Simulation summary

Calculations on Hg<sub>In</sub> in bixbyite indium(III) oxide [Ia-3] (charge 0, spin 1/2, on the In site with 6 O at a mean 2.19 Å, about C2 symmetry, nucleus: In with 6 O at 2.16 to 2.19 Å, 2.19 Å from the atom with the most spin, mean of 2 alike) with PBEsol on HSE06 geometries yield a quadrupole coupling eQVzz/h of ¹¹⁵In of 153 MHz and a net spin on the atom (in its Voronoi cell) of 0.001 electrons.